Calculated properties

formula & method & r(Cl···B) of the scissile bond in the transition structure [Å] & imaginary frequency of the transition state (magnitude, rigid slab) [cm-1] & net Bader charge of the adsorbate at the transition state [e] & ZPVE correction to the forward barrier height [eV] \\
\hline
elementary step BCl$_2$* + * → BCl* + Cl* on Rh(111) & rev-vdW-DF2 & 2.31 & 253 & -0.16 & -0.02 \\